diamond-cubic germanium (space group Fd-3m, #227), substitutional bismuth atom paired with a substitutional sulfur atom, at the measured lattice, charge 0, spin 1/2, about Cs symmetry, nucleus: Ge with 4 Ge at 2.45 Å, 6.15 Å from the atom with the most spin, mean of 2 alike by PBEsol on HSE06 geometries (remark: this charge is never the stable one; sensitive to the k-mesh; the isotropic part lacks core polarization) → ⁷³Ge Fermi contact hyperfine interaction -15.4 MHz, ⁷³Ge axial hyperfine parameter b (defined by A∥ = a + 2b) -1.12 MHz